Calculated properties

Tl2VCS (space group P-6m2); SevenNet-l3i5 (machine-learned potential); shear modulus (Hill average): 27.32 GPa; Young's modulus (Hill average): 73.49 GPa; elastic constant C11: 148.4 GPa; elastic constant C12: 115.1 GPa; elastic constant C13: 12.81 GPa; elastic constant C33: 151.7 GPa
Al2 Ga3 In1 P6 (space group #156); PET-OMat-S (machine-learned potential); shear modulus (Hill average): 43.33 GPa; Young's modulus (Hill average): 108.7 GPa; elastic constant C11: 134.9 GPa; elastic constant C12: 49.01 GPa; elastic constant C13: 34.07 GPa; elastic constant C33: 160.6 GPa
Au1 Cu1 Sn2 (space group #164); PET-OMAD-S (machine-learned potential); shear modulus (Hill average): 28.23 GPa; Young's modulus (Hill average): 76.26 GPa; elastic constant C11: 111.2 GPa; elastic constant C12: 72.67 GPa; elastic constant C13: 62.51 GPa; elastic constant C33: 151.5 GPa
TaMoGe2Si2 (space group C2/m); SevenNet-l3i5 (machine-learned potential); shear modulus (Hill average): 84.30 GPa; Young's modulus (Hill average): 221.4 GPa
CoPtNi (space group P3m1); EAM (force field); shear modulus (Hill average): 57.77 GPa; Young's modulus (Hill average): 157.1 GPa; elastic constant C11: 288.1 GPa; elastic constant C12: 155.8 GPa; elastic constant C13: 129.4 GPa; elastic constant C33: 280.6 GPa
S2 Sn1 Te2 W1 (space group #44); PET-MAD-S 1.6 (machine-learned potential); shear modulus (Hill average): 17.42 GPa; Young's modulus (Hill average): 43.82 GPa
defect chalcopyrite cadmium indium selenide (space group #82); PBE; shear modulus (Hill average): 13.87 GPa; Young's modulus (Hill average): 34.98 GPa; elastic constant C11: 34.31 GPa; elastic constant C12: 18.02 GPa; elastic constant C13: 19.49 GPa; elastic constant C33: 37.46 GPa
Cd5 S2 Se2 Te1 (space group #119); SevenNet-0 (machine-learned potential); shear modulus (Hill average): 12.54 GPa; Young's modulus (Hill average): 34.32 GPa; elastic constant C11: 63.03 GPa; elastic constant C12: 27.84 GPa; elastic constant C13: 38.52 GPa; elastic constant C33: 55.98 GPa
C6 Ta3 V1 W2 (space group #174); PET-OMAD-S (machine-learned potential); shear modulus (Hill average): 137.5 GPa; Young's modulus (Hill average): 353.8 GPa; elastic constant C11: 418.3 GPa; elastic constant C12: 219.7 GPa; elastic constant C13: 143.2 GPa; elastic constant C33: 659.3 GPa
Cd3 S1 Se3 Te2 Zn3 (space group #8); PET-OMat-S (machine-learned potential); shear modulus (Hill average): 19.48 GPa; Young's modulus (Hill average): 51.22 GPa; highest zone-centre vibration of the computed cell: 252.2 cm⁻¹; energy of mixing from CdZnSeTe and CdZnSeS in the R3m structure: -2.468 meV/atom
Ge4 O16 Si2 Sn1 Zr1 (space group #8); MACE-MPA-0+D3(BJ) (machine-learned potential); shear modulus (Hill average): 126.7 GPa; Young's modulus (Hill average): 318.8 GPa; highest zone-centre vibration of the computed cell: 849.1 cm⁻¹; energy of mixing from SnGe2SiO8 and ZrGe2SiO8 in the Pm structure: 7.113 meV/atom; Poisson's ratio (Hill average): 0.258; longitudinal speed of sound in a polycrystal: 8.257 km/s
As2 Ga2 In2 P1 Sb1 (space group #6); PET-MAD-S 1.6 (machine-learned potential); shear modulus (Hill average): 31.29 GPa; Young's modulus (Hill average): 79.27 GPa; highest zone-centre vibration of the computed cell: 325.5 cm⁻¹; energy of mixing from InGaAsSb and InGaAsP in the Pmn21 structure: 14.27 meV/atom; Poisson's ratio (Hill average): 0.267; Vickers hardness (empirical estimate): 4.725 GPa
Ag2 Cu3 Ni1 (space group #12); EAM (force field); shear modulus (Hill average): 23.94 GPa; Young's modulus (Hill average): 67.44 GPa; Poisson's ratio (Hill average): 0.408; longitudinal speed of sound in a polycrystal: 4.087 km/s; transverse speed of sound in a polycrystal: 1.608 km/s; elastic Debye temperature: 225.7 K
Mg4CdS5 (space group I-4m2); PET-OMAD-S (machine-learned potential); shear modulus (Hill average): 17.16 GPa; Young's modulus (Hill average): 46.75 GPa; elastic constant C11: 85.22 GPa; elastic constant C12: 35.18 GPa; elastic constant C13: 50.35 GPa; elastic constant C33: 68.12 GPa
Ba1 O6 Sr1 Ti1 Zr1 (space group #216); PBEsol; shear modulus (Hill average): 100.6 GPa; Young's modulus (Hill average): 252.9 GPa; highest zone-centre vibration of the computed cell: 809.9 cm⁻¹; Poisson's ratio (Hill average): 0.257; longitudinal speed of sound in a polycrystal: 7.293 km/s; transverse speed of sound in a polycrystal: 4.174 km/s
Hf3Ru3BiP2 (space group P-6); PET-OMat-S (machine-learned potential); shear modulus (Hill average): 63.02 GPa; Young's modulus (Hill average): 167.2 GPa; highest zone-centre vibration of the computed cell: 349.8 cm⁻¹; Poisson's ratio (Hill average): 0.327; longitudinal speed of sound in a polycrystal: 4.491 km/s; transverse speed of sound in a polycrystal: 2.279 km/s
Cd3Hg2SeTe4 (space group I-4m2); PBE; shear modulus (Hill average): 13.25 GPa; Young's modulus (Hill average): 35.44 GPa; elastic constant C11: 58.45 GPa; elastic constant C12: 20.86 GPa; elastic constant C13: 30.91 GPa; elastic constant C33: 45.46 GPa
C3 Li1 N3 Na2 O3 (space group #8); MACE-MPA-0 (machine-learned potential) (remark: doubtful: the cell is unstable against strain in DFT); shear modulus (Hill average): 8.55 GPa; Young's modulus (Hill average): 23.16 GPa; Poisson's ratio (Hill average): 0.354; longitudinal speed of sound in a polycrystal: 4.671 km/s; transverse speed of sound in a polycrystal: 2.220 km/s; elastic Debye temperature: 306.5 K
HfZrCN (space group Pmn21); MACE-MPA-0 (machine-learned potential); shear modulus (Hill average): 147.5 GPa; Young's modulus (Hill average): 370.3 GPa
Fe2 Ni3 (space group #166); MEAM (force field); shear modulus (Hill average): 67.96 GPa; Young's modulus (Hill average): 181.1 GPa; Poisson's ratio (Hill average): 0.332
Ge1 Mg4 N8 Si2 Sn1 (space group #1); MACE-MPA-0 (machine-learned potential); shear modulus (Hill average): 80.02 GPa; Young's modulus (Hill average): 202.9 GPa; highest zone-centre vibration of the computed cell: 808.4 cm⁻¹; energy of mixing from Mg2GeSiN4 and Mg2SnSiN4 in the P21 structure: 6.728 meV/atom
H8 La1 O8 Y7 (space group #99); MACE-MPA-0 (machine-learned potential); shear modulus (Hill average): 66.71 GPa; Young's modulus (Hill average): 167.1 GPa; highest zone-centre vibration of the computed cell: 1128 cm⁻¹; energy of mixing from LaOH and YOH in the P4/nmm structure: 6.525 meV/atom; Poisson's ratio (Hill average): 0.253; longitudinal speed of sound in a polycrystal: 6.474 km/s
AgInSe2 (space group P4/nmm); PET-OMat-S (machine-learned potential); shear modulus (Hill average): 15.01 GPa; Young's modulus (Hill average): 41.27 GPa; elastic constant C11: 81.92 GPa; elastic constant C12: 42.67 GPa; elastic constant C13: 41.40 GPa; elastic constant C33: 78.56 GPa
As1 Ga2 In3 P4 (space group #160); PBE (remark: doubtful); shear modulus (Hill average): 32.50 GPa; Young's modulus (Hill average): 82.75 GPa; elastic constant C11: 105.6 GPa; elastic constant C12: 41.30 GPa; elastic constant C13: 31.85 GPa; elastic constant C33: 125.6 GPa